1. unpassivated, adsorbate-free Si(001) surface, 2×1, reaction AsH3(g) → AsH2* + H* (dissociative adsorption; AsH2 goes to the Si atom and H to the P atom) at the two atoms of one dimer (bare Si and bare P), in-plane supercell area 2.36 nm²: HSE06-D3(BJ)//r2SCAN+rVV10 (remark: r2SCAN+rVV10 missed its lab check on barriers; its electronic state is in doubt; the adsorbed state is at another site) energy barrier measured from the adsorbed state 1.06 eV
2. otherwise H-covered Ge(001)-2×1, reaction H2Se(g) → SeH* + H* (dissociative adsorption) at the two atoms of one dimer (bare Ge and bare Ge), 2.56 nm² cell: rev-vdW-DF2//r2SCAN+rVV10 (remark: r2SCAN+rVV10 missed its lab check on barriers) energy barrier measured from the adsorbed state 0.13 eV, transition state energy with respect to the isolated reactants -0.51 eV, reverse barrier height E$_b$,rev 1.18 eV
3. a-Ta$_2$O$_5$, reaction Ta-O + NH3 → Ta-NH2 + H-O of one molecule with one Ta-O bond, for one 2.04 Å Ta–O bond chosen for its low-energy transition state, attacked Ta coordinated by 6 O, leaving O by 2 Ta, Ta–O–Ta angle 159°: r2SCAN+rVV10 (remark: barely checked against measurements; a learned potential made the glass; other bonds change too; probably about 0.2 eV too low, to judge by coupled cluster on molecules; the search is unsure in glasses with a metal; the attacked bond doesn't fully break; a higher saddle may lie on the way) activation energy E$_a$ from the lowest-energy pre-reaction state at the bond 0.74 eV
4. amorphous Si3N4 with 4.3 NH2 and 4.3 NH per nm², reaction N-H* + TiBr4 → N-TiBr3* + HBr, 1.16 nm² cell: optB88-vdW//r2SCAN+rVV10 (remark: r2SCAN+rVV10 missed its lab check on barriers; includes a surface proton's move; its edge-sharing tetrahedra may be unusually reactive; one patch of a glass that a learned potential made; the saddle may be that of another motion; the slab has a lower form) reaction barrier from the adsorbed state 1.16 eV
5. clean GaAs(001)-c(4×4)α, reaction PH3(g) → PH2* + H* (dissociative adsorption; PH2 goes to the Ga atom and H to the As atom) at the two atoms of one dimer (bare Ga and bare As), the dimer is the middle one of its block, 1.28 nm² cell: rev-vdW-DF2//r2SCAN+rVV10 (remark: r2SCAN+rVV10 missed its lab check on barriers) energy barrier measured from the adsorbed state 1.32 eV, transition state energy with respect to the isolated reactants 0.68 eV, reverse barrier height E$_b$,rev 0.98 eV
6. (101) surface of α-cristobalite SiO$_2$ with 4.9 fluorine atoms per square nanometer, etch step (*O)3SiF + H2O(g) → (*O)2SiF(OH) + *OH (H2O breaking the Si-O back bond), A$_{cell}$ = 1.63 nm²: rev-vdW-DF2//r2SCAN+rVV10 (remark: r2SCAN+rVV10 missed its lab check on barriers) activation energy E$_a$ with respect to the adsorbed reactant state 1.20 eV, barrier height relative to the separated reactants 0.92 eV, back-reaction barrier 0.50 eV, largest energy rise from any state to a later one on the reaction profile (overall barrier) 1.20 eV
7. amorphous Al2O3 with 7.2 OH per nm², reaction O-H* + HfCp2Me2 → O-Hf(C5H5)Me2* + CpH (HfCp2Me2 = bis(cyclopentadienyl)dimethylhafnium), 1.11 nm² cell: r2SCAN+rVV10 (remark: this method missed its lab check on barriers; a lower path may exist; includes a surface proton's move; one patch of a glass that a learned potential made; the slab has a lower form) reaction barrier from the adsorbed state 0.83 eV
8. Si0.5Ge0.5(100)-(2×1), with one F on each dimer atom, etch step (*Si)GeF3 + *Si-F → *Si + *Si + GeF4(g) (GeF4 leaving, with a neighbour's F; once the site has reacted with 2 F2), at a site where one Ge atom starts bonded to F at 1.70, F at 1.74, F at 1.75, Si at 2.38 Å, 1.22 nm² cell: rev-vdW-DF2//r2SCAN+rVV10 (remark: r2SCAN+rVV10 missed its lab check on barriers; a higher saddle may lie on the way; a lower path may exist; one random arrangement of the alloy; other bonds change too; the saddle covers only a later part of the step) E$_a$ 2.26 eV, overall barrier including desorption (largest rise from any state to a later one) 2.26 eV
9. Si(100)-(2×1), with one H on each dimer atom, etch step H2O2(g) → H2O (near the surface, with no covalent bond to it) + O (on the site's own Si and its neighbour Si), with the surface's Si-Si (the named bond) parted (the first reaction of H2O2 near the Si-Si dimer bond of (*O)(*Si)(*SiH)SiH; O inserted in one of its back bonds), 1.18 nm² cell: HSE06-D3(BJ)//r2SCAN+rVV10 (remark: r2SCAN+rVV10 missed its lab check on barriers; another bond may react more easily) energy barrier from the adsorbed state 0.90 eV, TS energy relative to separated reactants 0.59 eV, transition-state energy relative to the final state, E$_{TS}$ − E$_{FS}$ 6.24 eV, effective activation energy E$_a$,eff (largest uphill climb from any state to a later one) 0.90 eV
10. clean (0001) surface of cobalt, reaction Mo(C6H6)2 → C12H11Mo* + H* (by C-H scission), in-plane cell area 0.84 nm²: rev-vdW-DF2//r2SCAN+rVV10 (remark: r2SCAN+rVV10 missed its lab check on barriers; a higher saddle may lie on the way; crowded by its periodic images; the adsorbed molecule has a nearly broken bond) reaction barrier from the adsorbed state 0.91 eV
11. bare GaN(000-1)-2×2 surface with Ga adatoms, reaction Ga(CH3)3(g) → Ga(CH3)2* + CH3* (dissociative adsorption; Ga(CH3)2 goes to the N rest atom and CH3 to the Ga adatom) at an adatom and the nearest rest atom (bare Ga and bare N), in-plane supercell area 1.05 nm²: HSE06-D3(BJ)//r2SCAN+rVV10 (remark: r2SCAN+rVV10 missed its lab check on barriers) energy barrier measured from the adsorbed state 0.02 eV, transition state energy with respect to the isolated reactants -2.52 eV, reverse barrier height E$_b$,rev 1.29 eV
12. a-Zn$_2$SiO$_4$, reaction Si-O + HF → Si-F + H-O of one molecule with one Si-O bond, one site chosen for a low-lying TS, bond length 1.6 Å, attacked Si neighbors: 4 O, leaving O neighbors: 1 Si + 1 Zn, Si–O–Zn angle: 109°: PBE0-D3(BJ) on r2SCAN+rVV10 geometries (remark: barely checked against measurements; a learned potential made the glass; other bonds change too; probably about 0.2 eV too low, to judge by coupled cluster on molecules; the search is unsure in glasses with a metal; the molecule is no longer intact at the start; a higher saddle may lie on the way) activation energy E$_a$ from the lowest-energy pre-reaction state at the bond 0.68 eV
13. clean (111) surface of platinum, reaction Hf(NMe2)4 → Hf(NMe2)3* + NMe2* (Hf(NMe2)4 = tetrakis(dimethylamido)hafnium), in-plane cell area 1.07 nm²: optB88-vdW//r2SCAN+rVV10 (remark: r2SCAN+rVV10 missed its lab check on barriers; a higher saddle may lie on the way; crowded by its periodic images; its electronic state is in doubt) reaction barrier from the adsorbed state 1.00 eV, TS energy relative to separated reactants -2.66 eV
14. (100) facet of HfF$_4$, ligand transfer F* + Ga(NMe2)3 → NMe2* + GaF(NMe2)2, which hands NMe2 to a top Hf atom (originally bonded to 6 F), 1.52 nm² slab cell: ωB97M-V//r2SCAN+rVV10 (remark: r2SCAN+rVV10 missed its lab check on barriers; a higher saddle may lie on the way; a lower path may exist) energy barrier from the adsorbed state 0.79 eV, TS energy relative to separated reactants -1.99 eV, reverse reaction barrier with the products still adsorbed 0.23 eV, overall barrier including desorption (largest rise from any state to a later one) 2.77 eV
15. bare TiN(100) surface, reaction SiMe(NMe2)3 → SiMe(NMe2)2* + NMe2* (SiMe(NMe2)3 = tris(dimethylamino)(methyl)silane), in-plane cell area 1.16 nm²: rev-vdW-DF2//r2SCAN+rVV10 (remark: r2SCAN+rVV10 missed its lab check on barriers) reaction barrier from the adsorbed state 0.56 eV, TS energy relative to separated reactants -0.44 eV
16. clean (110) surface of tungsten, reaction Ti(NMe2)4 → C8H23N4Ti* + H* (by C-H scission; Ti(NMe2)4 = tetrakis(dimethylamido)titanium), in-plane cell area 1.13 nm²: rev-vdW-DF2//r2SCAN+rVV10 (remark: r2SCAN+rVV10 missed its lab check on barriers) reaction barrier from the adsorbed state 0.35 eV, TS energy relative to separated reactants -2.94 eV
17. a-Hf$_2$Si$_2$O$_5$N$_2$, reaction Si-N + H2O → Si-OH + H-N of one molecule with one Si-N bond, at the bond with the most stable TS found: r2SCAN+rVV10 (remark: barely checked against measurements; a learned potential made the glass; probably about 0.2 eV too low, to judge by coupled cluster on molecules; the search is unsure in glasses with a metal) activation energy E$_a$ from the lowest-energy pre-reaction state at the bond 0.17 eV
18. SiC (4H polytype, (0001) surface, each top Si singly H-terminated), etch step (*C)3SiF + HF(g) → (*C)2SiF2 + *CH (HF breaking the Si-C back bond), A$_{cell}$ = 0.98 nm²: HSE06-D3(BJ)//r2SCAN+rVV10 (remark: r2SCAN+rVV10 missed its lab check on barriers; on the hexagonally stacked one of this polytype's two terraces) activation energy E$_a$ with respect to the adsorbed reactant state 2.67 eV, barrier height relative to the separated reactants 2.43 eV, back-reaction barrier 1.50 eV
19. Cu2O(100) with 5.6 bridging OH per nm² (a model of copper's native oxide), carrying the product of Ru(EtCp)2 → C14H17Ru* + H* (by C-H scission, and then H2O leaves to the gas, taking the surface's OH with it), reaction Ru(EtCp)(C7H8)* + H2 → RuH(C7H8)* + EtCpH, in-plane cell area 1.43 nm²: rev-vdW-DF2//r2SCAN+rVV10 (remark: not checked against measurements; the precursor's own reaction is doubtful; the reference surface relaxed to a lower form; the surface rearranged as it relaxed) reaction barrier from the adsorbed state 1.82 eV, TS energy relative to separated reactants 1.71 eV, reaction energy from the separated reactants to the adsorbed products 1.61 eV, energy of the separated products relative to the separated reactants 2.43 eV, product desorption energy 0.82 eV
20. bare amorphous HfO$_2$ surface, reaction Hf(NMe2)4 → Hf(NMe2)3* + NMe2* (Hf(NMe2)4 = tetrakis(dimethylamido)hafnium), in-plane cell area 1.19 nm²: optB88-vdW//r2SCAN+rVV10 (remark: r2SCAN+rVV10 missed its lab check on barriers; one patch of a glass that a learned potential made; other bonds change too; the adsorbed molecule has a nearly broken bond) reaction barrier from the adsorbed state 0.34 eV
21. clean (0001) surface of ruthenium, reaction Ru(EtCp)(NC4H4) → C11H12NRu* + H* (by C-H scission; Ru(EtCp)(NC4H4) = (ethylcyclopentadienyl)(pyrrolyl)ruthenium), in-plane cell area 1.01 nm²: RPBE//r2SCAN+rVV10 (remark: r2SCAN+rVV10 missed its lab check on barriers; crowded by its periodic images; the adsorbed molecule has a nearly broken bond) reaction barrier from the adsorbed state 0.98 eV
22. wz-CoO(0001) with 5.7 bridging OH nm⁻², as a model of the native oxide on cobalt, reaction O-H* + hexyne → O-(hexyne·H)* (hexyne = 3-hexyne), in-plane cell area 1.40 nm²: rev-vdW-DF2//r2SCAN+rVV10 (remark: r2SCAN+rVV10 missed its lab check on barriers; a lower path may exist; this method nearly closes the oxide's gap) reaction barrier from the adsorbed state 0.29 eV, TS energy relative to separated reactants -0.25 eV
23. bare Mo(110), reaction Mo(PhEt)2 → C16H19Mo* + H* (by C-H scission; Mo(PhEt)2 = bis(ethylbenzene)molybdenum) at a full inhibitor layer of (dimethylamino)trimethylsilane (bound by SiMe3(NMe2) → SiC5H14N* + ½ H2; 2.0 per nm²), 1.54 nm² cell: r2SCAN+rVV10 (remark: not checked against measurements; an unconfirmed saddle) reaction barrier from the adsorbed state 1.26 eV
24. Mo native oxide, modeled as a-MoO$_3$ with 4.1 OH/nm², reaction O-H* + HfCp(OMe)3 → O-Hf(C5H5)(OMe)2* + MeOH (HfCp(OMe)3 = (cyclopentadienyl)trimethoxohafnium), in-plane cell area 1.46 nm²: r2SCAN+rVV10 (remark: this method missed its lab check on barriers; from a constrained structure, not a true saddle; includes a rearrangement of the surface; one patch of a glass that a learned potential made) reaction barrier from the adsorbed state 1.02 eV